r2SCAN+D4 run on chlorine nitrate (space group P2₁2₁2₁) finished: bulk modulus = 9 GPa